GGA-PBEsol predicts that BAlNP (space group Pmc21) has a computed bandgap of 0.65 eV.